Relaxed structures from a DFT study of Sb at the Σ5 (001) twist grain boundary in fcc Cu

They can include metastable forms and reference structures, such as a clean host or a free molecule. Learned potentials proposed many of the starting structures, and made any amorphous part.

A periodic cell (Cu149Sb), relaxed in r2SCAN with the first 20 atoms held:
150
Lattice="5.6536 5.6536 0 -5.6536 5.6536 0 -2.8221 -0.5261 27.4167" pbc="T T T"
Cu 0.778 2.521 0.184
Cu -0.217 4.824 0.183
Cu -3.695 6.005 0.18
Cu 1.959 6.004 0.18
Cu -1.391 6.999 0.187
Cu 4.263 6.999 0.187
Cu 0.778 8.175 0.184
Cu -0.217 10.479 0.183
Cu -1.39 2.632 25.441
Cu -3.695 3.625 25.447
Cu -5.87 4.803 25.442
Cu -0.216 4.804 25.442
Cu -4.876 7.107 25.445
Cu 0.778 7.106 25.445
Cu -1.39 8.286 25.441
Cu -3.695 9.279 25.447
Cu -2.543 0.307 25.665
Cu -2.543 5.96 25.665
Cu -5.37 3.142 27.379
Cu 0.284 3.142 27.379
Cu -0.875 3.118 1.913
Cu -4.216 4.23 1.912
Cu 1.437 4.23 1.911
Cu -1.989 5.345 1.912
Cu 3.663 5.345 1.912
Cu -3.101 7.656 1.912
Cu 2.552 7.656 1.914
Cu -0.875 8.772 1.913
Cu 0.283 0.847 1.976
Cu 0.283 6.499 1.976
Cu -1.422 1.414 3.709
Cu 0.848 2.552 3.708
Cu -2.546 3.675 3.719
Cu 3.106 3.674 3.719
Cu -0.285 4.797 3.708
Cu -3.667 5.937 3.709
Cu 1.986 5.935 3.709
Cu -1.424 7.068 3.709
Cu 0.846 8.206 3.709
Cu -0.285 10.451 3.709
Cu 0.28 0.848 5.485
Cu -0.848 3.108 5.493
Cu -4.243 4.244 5.494
Cu 1.41 4.243 5.496
Cu -1.978 5.371 5.496
Cu 3.674 5.37 5.494
Cu 0.278 6.502 5.483
Cu -3.114 7.634 5.499
Cu 2.54 7.633 5.492
Cu -0.851 8.764 5.496
Cu -1.417 1.408 7.27
Cu 0.841 2.545 7.275
Cu -2.542 3.674 7.271
Cu -0.285 4.807 7.281
Cu -3.679 5.937 7.273
Cu 1.969 5.941 7.27
Cu -1.413 7.068 7.274
Cu 0.844 8.204 7.269
Cu -2.547 9.333 7.276
Cu -0.285 10.462 7.281
Cu -3.113 7.634 9.045
Cu 2.54 7.635 9.046
Cu -0.86 3.096 9.058
Cu -4.229 4.236 9.057
Cu 1.405 4.245 9.058
Cu -1.979 5.371 9.057
Cu 3.656 5.381 9.059
Cu -5.378 6.5 9.059
Cu 0.286 6.519 9.058
Cu -0.849 8.769 9.059
Cu 0.819 2.535 10.832
Cu -5.942 4.808 10.811
Cu -0.289 4.81 10.81
Cu -3.667 5.916 10.832
Cu -1.393 7.083 10.833
Cu -2.56 9.356 10.832
Cu -1.46 1.412 10.87
Cu -2.544 3.642 10.868
Cu 1.969 5.977 10.869
Cu 0.884 8.206 10.868
Cu -0.797 3.099 12.629
Cu -4.23 4.302 12.628
Cu 3.651 5.318 12.633
Cu 0.225 6.522 12.63
Cu 1.329 4.386 12.653
Cu -1.908 5.233 12.657
Cu -5.523 6.432 12.656
Cu -0.705 8.842 12.656
Cu -3.114 1.988 12.863
Sb -3.113 7.64 12.869
Cu -5.939 4.821 14.612
Cu -0.285 4.822 14.612
Cu -1.447 2.514 14.82
Cu -3.627 3.661 14.818
Cu 3.061 5.989 14.819
Cu 0.876 7.136 14.816
Cu 2.018 3.722 14.871
Cu -2.586 5.927 14.874
Cu -4.838 7.125 14.869
Cu -1.39 8.177 14.874
Cu -0.85 0.852 16.577
Cu -3.112 1.998 16.628
Cu 0.262 3.16 16.578
Cu -1.965 4.256 16.577
Cu -4.275 5.369 16.577
Cu 1.397 5.392 16.575
Cu -0.83 6.489 16.578
Cu -3.113 7.652 16.632
Cu 0.283 8.797 16.576
Cu -1.95 9.933 16.579
Cu -2.541 0.298 18.369
Cu -1.41 2.568 18.372
Cu -3.681 3.696 18.372
Cu 1.976 3.703 18.364
Cu -5.937 4.825 18.379
Cu -0.283 4.824 18.379
Cu -2.546 5.946 18.361
Cu -4.817 7.087 18.363
Cu 0.842 7.083 18.371
Cu -1.405 8.218 18.362
Cu -0.849 0.871 20.148
Cu -3.112 1.997 20.144
Cu -1.979 4.259 20.147
Cu -4.241 5.391 20.146
Cu 1.414 5.389 20.147
Cu -0.852 6.523 20.146
Cu -3.112 7.651 20.131
Cu -1.979 9.911 20.146
Cu -5.372 3.127 20.158
Cu 0.285 3.128 20.157
Cu -2.546 0.302 21.917
Cu -1.422 2.563 21.928
Cu -3.666 3.694 21.927
Cu -5.937 4.833 21.926
Cu -0.283 4.833 21.926
Cu -2.546 5.958 21.916
Cu -4.803 7.08 21.927
Cu 0.847 7.079 21.927
Cu -1.425 8.215 21.928
Cu -3.666 9.346 21.927
Cu -3.101 1.973 23.719
Cu -5.37 3.129 23.654
Cu 0.284 3.129 23.656
Cu -1.989 4.285 23.717
Cu -4.214 5.4 23.72
Cu 1.439 5.399 23.719
Cu -6.526 6.512 23.716
Cu -0.873 6.511 23.717
Cu -3.1 7.626 23.721
Cu -1.989 9.939 23.718

A periodic cell (Cu149Sb), relaxed in r2SCAN with the first 20 atoms held:
150
Lattice="5.6536 5.6536 0 -5.6536 5.6536 0 -2.8221 -0.5261 27.4167" pbc="T T T"
Cu 0.778 2.521 0.184
Cu -0.217 4.824 0.183
Cu -3.695 6.005 0.18
Cu 1.959 6.004 0.18
Cu -1.391 6.999 0.187
Cu 4.263 6.999 0.187
Cu 0.778 8.175 0.184
Cu -0.217 10.479 0.183
Cu -1.39 2.632 25.441
Cu -3.695 3.625 25.447
Cu -5.87 4.803 25.442
Cu -0.216 4.804 25.442
Cu -4.876 7.107 25.445
Cu 0.778 7.106 25.445
Cu -1.39 8.286 25.441
Cu -3.695 9.279 25.447
Cu -2.543 0.307 25.665
Cu -2.543 5.96 25.665
Cu -5.37 3.142 27.379
Cu 0.284 3.142 27.379
Cu -0.876 3.118 1.913
Cu -4.217 4.23 1.911
Cu 1.438 4.229 1.91
Cu -1.99 5.345 1.912
Cu 3.664 5.345 1.912
Cu -3.102 7.656 1.913
Cu 2.552 7.656 1.913
Cu -0.875 8.773 1.913
Cu 0.283 0.847 1.976
Cu 0.283 6.501 1.975
Cu -1.423 1.415 3.708
Cu 0.847 2.553 3.707
Cu -2.547 3.676 3.717
Cu 3.107 3.675 3.719
Cu -0.285 4.798 3.704
Cu -3.668 5.936 3.708
Cu 1.985 5.936 3.708
Cu -1.423 7.068 3.706
Cu 0.846 8.206 3.708
Cu -0.285 10.451 3.707
Cu 0.28 0.85 5.481
Cu -0.849 3.112 5.492
Cu -4.243 4.244 5.492
Cu 1.409 4.245 5.493
Cu -1.978 5.371 5.492
Cu 3.674 5.371 5.492
Cu 0.278 6.501 5.482
Cu -3.113 7.634 5.493
Cu 2.54 7.635 5.493
Cu -0.851 8.763 5.492
Cu -1.415 1.414 7.268
Cu 0.843 2.549 7.27
Cu -2.545 3.679 7.272
Cu -0.285 4.81 7.287
Cu -3.68 5.938 7.268
Cu 1.971 5.94 7.27
Cu -1.416 7.066 7.27
Cu 0.842 8.2 7.269
Cu -2.547 9.333 7.271
Cu -0.285 10.463 7.273
Cu 3.667 5.38 9.05
Cu -3.114 7.635 9.042
Cu 2.54 7.636 9.041
Cu -0.852 3.103 9.058
Cu -4.241 4.24 9.051
Cu 1.418 4.245 9.058
Cu -1.993 5.376 9.059
Cu -5.371 6.509 9.051
Cu 0.279 6.515 9.06
Cu -0.856 8.763 9.051
Cu -1.433 1.417 10.848
Cu 0.875 2.529 10.844
Cu -2.569 3.648 10.845
Cu -5.943 4.811 10.796
Cu -0.288 4.811 10.791
Cu -3.683 5.956 10.849
Cu 1.995 5.974 10.845
Cu -1.45 7.093 10.847
Cu 0.859 8.205 10.847
Cu -2.547 9.319 10.846
Cu 1.434 4.284 12.55
Cu -0.813 3.089 12.553
Cu -4.28 4.295 12.607
Cu -2.014 5.337 12.555
Cu 3.698 5.325 12.61
Cu -5.429 6.477 12.61
Cu 0.242 6.537 12.553
Cu -0.803 8.801 12.607
Cu -3.112 1.987 12.814
Cu -3.115 7.642 12.816
Cu -5.938 4.821 14.568
Sb -0.284 4.823 14.557
Cu -1.489 2.422 14.775
Cu 2.125 3.621 14.768
Cu -3.62 3.71 14.798
Cu 3.056 5.943 14.797
Cu -2.687 6.03 14.775
Cu -4.821 7.142 14.795
Cu 0.921 7.23 14.771
Cu -1.399 8.158 14.799
Cu -0.853 0.83 16.559
Cu -3.11 1.998 16.617
Cu 0.271 3.106 16.595
Cu -2.004 4.272 16.596
Cu -4.279 5.395 16.558
Cu 1.436 5.378 16.594
Cu -0.836 6.543 16.598
Cu -3.11 7.652 16.616
Cu 0.288 8.82 16.558
Cu -1.941 9.908 16.558
Cu -1.415 2.562 18.368
Cu -3.683 3.707 18.369
Cu 1.981 3.691 18.368
Cu -5.936 4.824 18.379
Cu -0.282 4.825 18.381
Cu 3.117 5.942 18.367
Cu -2.548 5.958 18.367
Cu -4.821 7.079 18.369
Cu 0.849 7.09 18.368
Cu -1.399 8.226 18.368
Cu -3.111 1.999 20.14
Cu -1.98 4.26 20.148
Cu 1.416 5.389 20.147
Cu -0.849 6.526 20.147
Cu -3.111 7.652 20.141
Cu -0.853 0.868 20.152
Cu -5.366 3.13 20.162
Cu 0.283 3.126 20.157
Cu -4.242 5.394 20.152
Cu -1.976 9.908 20.152
Cu -2.546 0.302 21.919
Cu -1.423 2.564 21.928
Cu -3.665 3.695 21.93
Cu -5.937 4.833 21.931
Cu -0.283 4.833 21.925
Cu -2.544 5.957 21.918
Cu -4.805 7.08 21.93
Cu 0.85 7.079 21.928
Cu -1.422 8.215 21.93
Cu -3.667 9.347 21.928
Cu -3.1 1.973 23.719
Cu -5.37 3.128 23.656
Cu 0.284 3.13 23.656
Cu -1.988 4.286 23.719
Cu -4.214 5.4 23.72
Cu 1.438 5.399 23.72
Cu -6.526 6.512 23.718
Cu -0.872 6.511 23.717
Cu -3.101 7.627 23.719
Cu -1.99 9.939 23.719

A periodic cell (Cu149Sb), relaxed in r2SCAN with the first 20 atoms held:
150
Lattice="5.6536 5.6536 0 -5.6536 5.6536 0 -2.8221 -0.5261 27.4167" pbc="T T T"
Cu 0.778 2.521 0.184
Cu -0.217 4.824 0.183
Cu -3.695 6.005 0.18
Cu 1.959 6.004 0.18
Cu -1.391 6.999 0.187
Cu 4.263 6.999 0.187
Cu 0.778 8.175 0.184
Cu -0.217 10.479 0.183
Cu -1.39 2.632 25.441
Cu -3.695 3.625 25.447
Cu -5.87 4.803 25.442
Cu -0.216 4.804 25.442
Cu -4.876 7.107 25.445
Cu 0.778 7.106 25.445
Cu -1.39 8.286 25.441
Cu -3.695 9.279 25.447
Cu -2.543 0.307 25.665
Cu -2.543 5.96 25.665
Cu -5.37 3.142 27.379
Cu 0.284 3.142 27.379
Cu -0.875 3.119 1.913
Cu -4.215 4.23 1.911
Cu 1.438 4.231 1.91
Cu -1.989 5.346 1.912
Cu 3.664 5.346 1.911
Cu -3.101 7.658 1.911
Cu 2.553 7.657 1.912
Cu -0.875 8.773 1.912
Cu 0.284 0.848 1.975
Cu 0.284 6.501 1.975
Cu -1.422 1.415 3.707
Cu 0.848 2.555 3.706
Cu -2.545 3.677 3.718
Cu 3.108 3.677 3.717
Cu -0.284 4.799 3.706
Cu -3.667 5.938 3.707
Cu 1.986 5.937 3.706
Cu -1.422 7.069 3.706
Cu 0.847 8.208 3.707
Cu -0.284 10.453 3.706
Cu 0.282 0.851 5.481
Cu -0.847 3.112 5.491
Cu -4.242 4.247 5.492
Cu 1.412 4.245 5.491
Cu -1.978 5.374 5.492
Cu 3.676 5.371 5.492
Cu 0.28 6.504 5.481
Cu -3.112 7.637 5.49
Cu 2.542 7.635 5.489
Cu -0.849 8.766 5.492
Cu -1.414 1.417 7.265
Cu 0.847 2.549 7.271
Cu -2.545 3.68 7.266
Cu -0.282 4.812 7.275
Cu -3.677 5.945 7.271
Cu 1.977 5.941 7.266
Cu -1.415 7.071 7.272
Cu 0.846 8.201 7.265
Cu -2.546 9.332 7.274
Cu -0.283 10.466 7.275
Cu -0.857 3.109 9.05
Cu -4.236 4.24 9.049
Cu 2.542 7.639 9.043
Cu 1.414 4.251 9.052
Cu -1.982 5.374 9.05
Cu 3.667 5.385 9.051
Cu -5.377 6.512 9.052
Cu 0.289 6.515 9.052
Cu -3.111 7.639 9.061
Cu -0.844 8.767 9.051
Cu 0.839 2.552 10.828
Cu -5.938 4.813 10.804
Cu -0.285 4.813 10.804
Cu -3.676 5.938 10.826
Cu -1.407 7.076 10.827
Cu -2.545 9.343 10.827
Cu -1.44 1.428 10.854
Cu -2.551 3.661 10.852
Cu 1.982 5.966 10.854
Cu 0.871 8.202 10.853
Cu -3.11 7.641 12.545
Cu -0.821 3.15 12.578
Cu -4.271 4.282 12.577
Cu 1.406 4.312 12.631
Cu -1.975 5.32 12.631
Cu 3.702 5.348 12.577
Cu -5.438 6.506 12.632
Cu 0.25 6.481 12.578
Cu -0.785 8.779 12.632
Cu -3.113 1.99 12.806
Cu 0.864 2.556 14.302
Cu -3.679 5.969 14.302
Cu -1.435 7.077 14.303
Cu -2.544 9.32 14.302
Cu -5.939 4.819 14.557
Cu -0.284 4.819 14.558
Cu -1.507 2.573 14.781
Cu -3.693 3.6 14.779
Cu 3.123 6.038 14.778
Cu 0.937 7.066 14.778
Sb -3.11 7.648 16.34
Cu -0.812 0.907 16.513
Cu -2.024 4.295 16.512
Cu 1.454 5.347 16.512
Cu 0.241 8.736 16.51
Cu -3.112 1.994 16.601
Cu 0.17 3.225 16.558
Cu -4.34 5.276 16.559
Cu -0.738 6.418 16.558
Cu -1.882 10.02 16.559
Cu -2.526 0.314 18.359
Cu -1.429 2.58 18.36
Cu -3.696 3.675 18.361
Cu 1.982 3.721 18.363
Cu -5.936 4.822 18.385
Cu -0.283 4.821 18.385
Cu -2.552 5.921 18.361
Cu -4.842 7.092 18.361
Cu 0.86 7.066 18.361
Cu -1.381 8.21 18.363
Cu -3.112 1.996 20.149
Cu -4.245 5.391 20.144
Cu -0.852 6.518 20.146
Cu -3.113 7.651 20.147
Cu -1.975 9.908 20.145
Cu -0.85 0.878 20.152
Cu -5.37 3.116 20.162
Cu 0.285 3.13 20.157
Cu -1.99 4.256 20.15
Cu 1.424 5.389 20.15
Cu -2.54 0.302 21.921
Cu -1.424 2.567 21.933
Cu -3.671 3.693 21.931
Cu -5.936 4.833 21.925
Cu -0.284 4.831 21.926
Cu -2.547 5.954 21.919
Cu -4.807 7.08 21.931
Cu 0.849 7.072 21.932
Cu -1.421 8.214 21.93
Cu -3.666 9.348 21.931
Cu -3.101 1.972 23.72
Cu -5.371 3.128 23.657
Cu 0.284 3.13 23.657
Cu -1.99 4.286 23.721
Cu -4.216 5.399 23.72
Cu 1.44 5.398 23.722
Cu -6.527 6.511 23.72
Cu -0.873 6.51 23.717
Cu -3.101 7.626 23.718
Cu -1.987 9.939 23.718

A periodic cell (Cu149Sb), relaxed in r2SCAN with the first 20 atoms held:
150
Lattice="5.6536 5.6536 0 -5.6536 5.6536 0 -2.8221 -0.5261 27.4167" pbc="T T T"
Cu 0.778 2.521 0.184
Cu -0.217 4.824 0.183
Cu -3.695 6.005 0.18
Cu 1.959 6.004 0.18
Cu -1.391 6.999 0.187
Cu 4.263 6.999 0.187
Cu 0.778 8.175 0.184
Cu -0.217 10.479 0.183
Cu -1.39 2.632 25.441
Cu -3.695 3.625 25.447
Cu -5.87 4.803 25.442
Cu -0.216 4.804 25.442
Cu -4.876 7.107 25.445
Cu 0.778 7.106 25.445
Cu -1.39 8.286 25.441
Cu -3.695 9.279 25.447
Cu -2.543 0.307 25.665
Cu -2.543 5.96 25.665
Cu -5.37 3.142 27.379
Cu 0.284 3.142 27.379
Cu -0.874 3.119 1.915
Cu -4.216 4.231 1.912
Cu 1.437 4.23 1.912
Cu -1.989 5.344 1.912
Cu 3.664 5.344 1.913
Cu -3.101 7.656 1.913
Cu 2.553 7.656 1.914
Cu -0.874 8.772 1.915
Cu 0.283 0.847 1.976
Cu 0.282 6.5 1.976
Cu -1.422 1.415 3.708
Cu 0.849 2.552 3.709
Cu -2.546 3.674 3.721
Cu 3.106 3.675 3.719
Cu -0.285 4.798 3.712
Cu -3.666 5.935 3.709
Cu 1.985 5.937 3.711
Cu -1.424 7.068 3.71
Cu 0.846 8.205 3.708
Cu -0.284 10.451 3.708
Cu 0.286 0.847 5.482
Cu -0.848 3.108 5.494
Cu -4.243 4.237 5.494
Cu 1.412 4.245 5.495
Cu -1.98 5.37 5.496
Cu 3.675 5.377 5.494
Cu 0.279 6.504 5.485
Cu -3.113 7.633 5.499
Cu 2.541 7.633 5.499
Cu -0.855 8.765 5.494
Cu -1.402 1.412 7.271
Cu 0.848 2.549 7.276
Cu -2.543 3.673 7.279
Cu -0.284 4.808 7.277
Cu -3.68 5.927 7.272
Cu 1.972 5.943 7.277
Cu -1.418 7.064 7.277
Cu 0.833 8.2 7.272
Cu -2.545 9.342 7.273
Cu -0.284 10.462 7.274
Cu -3.112 7.635 9.041
Cu 2.54 7.634 9.04
Cu -0.845 3.079 9.063
Cu -4.26 4.224 9.065
Cu 1.444 4.249 9.063
Cu -2.015 5.369 9.065
Cu 3.688 5.391 9.064
Cu -5.355 6.491 9.066
Cu 0.274 6.539 9.067
Cu -0.868 8.78 9.064
Cu -5.94 4.811 10.824
Cu -1.373 1.457 10.912
Cu 0.947 2.438 10.866
Cu -2.66 3.579 10.866
Cu -3.64 5.896 10.914
Cu 2.089 6.039 10.866
Cu -1.52 7.183 10.869
Cu 0.801 8.164 10.915
Cu -2.586 9.379 10.911
Sb -0.286 4.811 11.081
Cu -4.337 4.232 12.646
Cu 3.762 5.394 12.646
Cu -5.359 6.419 12.646
Cu -0.869 8.862 12.645
Cu -3.111 1.988 12.867
Cu -3.115 7.642 12.867
Cu 0.276 3.139 13.119
Cu -1.965 4.252 13.118
Cu 1.388 5.385 13.12
Cu -0.852 6.492 13.12
Cu -5.94 4.819 14.618
Cu -1.423 2.495 14.792
Cu -3.646 3.659 14.846
Cu 2.038 3.683 14.789
Cu -2.61 5.954 14.793
Cu 3.075 5.981 14.845
Cu -4.779 7.11 14.845
Cu 0.85 7.144 14.79
Cu -1.447 8.179 14.845
Cu -0.288 4.818 14.877
Cu -0.846 0.84 16.567
Cu -3.113 1.994 16.616
Cu 0.281 3.117 16.592
Cu -1.988 4.253 16.595
Cu -4.266 5.379 16.567
Cu 1.416 5.386 16.592
Cu -0.851 6.522 16.593
Cu -3.113 7.647 16.615
Cu 0.275 8.8 16.566
Cu -1.959 9.914 16.566
Cu -1.411 2.556 18.367
Cu -3.685 3.695 18.368
Cu 1.98 3.693 18.366
Cu -5.938 4.82 18.374
Cu -0.283 4.82 18.358
Cu -2.551 5.948 18.365
Cu 3.114 5.946 18.365
Cu -4.814 7.076 18.367
Cu 0.841 7.088 18.366
Cu -1.41 8.222 18.367
Cu -0.85 0.866 20.148
Cu -3.113 1.995 20.139
Cu -1.976 4.256 20.142
Cu -4.242 5.385 20.148
Cu 1.41 5.386 20.142
Cu -0.85 6.518 20.142
Cu -3.112 7.649 20.138
Cu -1.98 9.912 20.148
Cu -5.374 3.126 20.158
Cu 0.282 3.127 20.152
Cu -2.548 0.301 21.916
Cu -1.422 2.562 21.927
Cu -3.666 3.692 21.926
Cu -5.937 4.831 21.929
Cu -0.283 4.831 21.926
Cu -2.545 5.955 21.915
Cu -4.805 7.078 21.926
Cu 0.847 7.076 21.926
Cu -1.423 8.213 21.927
Cu -3.668 9.345 21.926
Cu -3.101 1.972 23.719
Cu -5.37 3.128 23.655
Cu 0.284 3.128 23.655
Cu -1.989 4.284 23.718
Cu -4.214 5.399 23.719
Cu 1.439 5.399 23.719
Cu -6.527 6.511 23.716
Cu -0.874 6.511 23.717
Cu -3.101 7.626 23.719
Cu -1.99 9.938 23.717

A periodic cell (Cu149Sb), relaxed in r2SCAN with the first 20 atoms held:
150
Lattice="5.6536 5.6536 0 -5.6536 5.6536 0 -2.8221 -0.5261 27.4167" pbc="T T T"
Cu 0.778 2.521 0.184
Cu -0.217 4.824 0.183
Cu -3.695 6.005 0.18
Cu 1.959 6.004 0.18
Cu -1.391 6.999 0.187
Cu 4.263 6.999 0.187
Cu 0.778 8.175 0.184
Cu -0.217 10.479 0.183
Cu -1.39 2.632 25.441
Cu -3.695 3.625 25.447
Cu -5.87 4.803 25.442
Cu -0.216 4.804 25.442
Cu -4.876 7.107 25.445
Cu 0.778 7.106 25.445
Cu -1.39 8.286 25.441
Cu -3.695 9.279 25.447
Cu -2.543 0.307 25.665
Cu -2.543 5.96 25.665
Cu -5.37 3.142 27.379
Cu 0.284 3.142 27.379
Cu -0.869 3.108 1.914
Cu -4.21 4.218 1.91
Cu 1.443 4.218 1.91
Cu -1.984 5.334 1.912
Cu 3.669 5.333 1.908
Cu -3.096 7.645 1.915
Cu 2.557 7.645 1.914
Cu -0.868 8.76 1.914
Cu 0.289 0.835 1.976
Cu 0.289 6.489 1.976
Cu -1.413 1.391 3.707
Cu 0.857 2.53 3.711
Cu -2.535 3.652 3.719
Cu 3.119 3.654 3.718
Cu -0.272 4.776 3.708
Cu -3.657 5.914 3.709
Cu 1.998 5.912 3.708
Cu -1.411 7.046 3.709
Cu 0.86 8.184 3.709
Cu -0.274 10.429 3.705
Cu 0.294 0.814 5.483
Cu -0.835 3.076 5.494
Cu -4.227 4.213 5.492
Cu 1.428 4.21 5.497
Cu -1.961 5.339 5.492
Cu 3.691 5.337 5.496
Cu 0.3 6.469 5.482
Cu -3.096 7.602 5.493
Cu 2.557 7.6 5.496
Cu -0.831 8.732 5.492
Cu -1.395 1.366 7.271
Cu 0.862 2.5 7.273
Cu -2.53 3.639 7.271
Cu -0.264 4.762 7.276
Cu -3.657 5.903 7.269
Cu 1.995 5.892 7.275
Cu -1.385 7.025 7.266
Cu 0.868 8.159 7.272
Cu -2.519 9.286 7.274
Cu -0.26 10.417 7.281
Cu -0.848 3.054 9.048
Cu -1.958 5.334 9.049
Cu -3.07 7.583 9.042
Cu 2.564 7.58 9.047
Cu -4.203 4.2 9.059
Cu 1.437 4.176 9.052
Cu 3.697 5.314 9.059
Cu -5.349 6.457 9.059
Cu 0.306 6.453 9.054
Cu -0.81 8.704 9.066
Cu 0.868 2.474 10.82
Cu -5.86 4.74 10.809
Cu -0.288 4.734 10.794
Cu 1.973 5.875 10.827
Cu -1.426 1.394 10.856
Cu -2.541 3.625 10.864
Cu -3.597 5.935 10.853
Cu -1.364 7.018 10.885
Cu 0.927 8.126 10.859
Cu -2.523 9.186 10.854
Cu -0.838 3.071 12.627
Cu 1.301 4.107 12.604
Cu -4.183 4.329 12.634
Cu -1.911 5.28 12.645
Cu 0.296 6.344 12.621
Cu -5.302 6.507 12.595
Cu -0.567 8.606 12.719
Sb 3.689 5.197 12.761
Cu -3.176 2.055 12.882
Cu -3.037 7.579 12.855
Cu -0.305 4.844 14.604
Cu -5.846 4.848 14.684
Cu -3.619 3.69 14.831
Cu -2.637 5.998 14.797
Cu -4.795 7.23 14.797
Cu 0.767 7.227 14.784
Cu -1.448 2.579 14.857
Cu 1.991 3.749 14.855
Cu 2.981 6.099 14.946
Cu -1.512 8.212 14.859
Cu -0.836 0.901 16.577
Cu 0.253 3.196 16.581
Cu -1.976 4.319 16.577
Cu -4.268 5.425 16.568
Cu 1.326 5.441 16.583
Cu -0.884 6.539 16.561
Cu -3.144 7.691 16.628
Cu 0.241 8.844 16.58
Cu -1.987 9.974 16.591
Cu -3.155 2.064 16.652
Cu -2.567 0.339 18.357
Cu -1.423 2.606 18.369
Cu -3.699 3.743 18.375
Cu 1.95 3.742 18.367
Cu -5.954 4.865 18.374
Cu -0.311 4.863 18.385
Cu -2.565 5.988 18.37
Cu -4.828 7.122 18.373
Cu 0.804 7.126 18.374
Cu -1.432 8.255 18.367
Cu -0.868 0.899 20.145
Cu -3.129 2.027 20.135
Cu 1.397 5.422 20.146
Cu -3.127 7.684 20.142
Cu -1.995 9.944 20.141
Cu -5.389 3.16 20.159
Cu 0.268 3.158 20.159
Cu -1.995 4.287 20.152
Cu -4.257 5.42 20.151
Cu -0.87 6.552 20.155
Cu -2.557 0.323 21.916
Cu -1.435 2.582 21.928
Cu -3.678 3.712 21.929
Cu -5.95 4.853 21.929
Cu -0.293 4.852 21.929
Cu -2.558 5.977 21.919
Cu -4.817 7.1 21.927
Cu 0.838 7.1 21.926
Cu -1.434 8.239 21.929
Cu -3.676 9.37 21.927
Cu -3.107 1.983 23.719
Cu -5.376 3.14 23.656
Cu 0.278 3.14 23.655
Cu -1.995 4.296 23.72
Cu -4.221 5.41 23.719
Cu 1.433 5.411 23.719
Cu -6.533 6.523 23.718
Cu -0.879 6.522 23.717
Cu -3.106 7.638 23.718
Cu -1.995 9.95 23.721
